With harmonic transition-state theory on optB88-vdW//rev-vdW-DF2, we obtain for the surface step chd* → cyclo[CH2CHCHCHCHCH]* + H* on the Mo(110) surface carrying 8.0 preadsorbed Cl per nm² (1.12 nm² cell, chd: 1,3-cyclohexadiene) (remark: the same calculation in rev-vdW-DF2 missed its lab check on clean surfaces' barriers; the barrier may be too low, as DFT didn't follow the whole path; may be too fast, as any rise to the separated fragments isn't counted) a log10 of the forward rate constant in s⁻¹ at 200 °C of 0.3, a log10 of the forward rate constant in s⁻¹ at 300 °C of 2.4, a log10 of the forward rate constant in s⁻¹ at 400 °C of 3.8 and a log10 of the probability of reaction per impinging gas molecule at 300 °C, provided the layer does not block it of -9.2.
Calculations on the reaction HfF4* + Si* → HfF3* + SiF* on Si-terminated HfSi(210) (axes b < c < a) with harmonic transition-state theory on rev-vdW-DF2 (remark: this method missed its lab check on barriers; the saddle is only one stage's, and another may be higher; the barrier may be too low, as DFT didn't follow the whole path; DFT didn't follow the whole path) yield a log10 of the forward reaction rate per site in s⁻¹ at unit coverages and 200 °C of 0.1, a log10 of the forward reaction rate per site in s⁻¹ at unit coverages and 300 °C of 2.4, a log10 of the forward reaction rate per site in s⁻¹ at unit coverages and 400 °C of 3.9 and a log10(k_rev/s⁻¹) at 300 °C, per site at unit coverages of 11.0.